Crystal & Symmetry & Case & Theory & Atomic volume [Å3/atom] \\
\hline
CaLaSe2 & P4/mmm & -0.75% biaxial strain in the (001) plane & PET-MAD-S 1.6 (machine-learned potential) & 27.0 \\
C$_{14}$H$_{8}$S$_{2}$ & P2$_{1}$/c & at 2 GPa & r2SCAN+D3(BJ) & 9.6 \\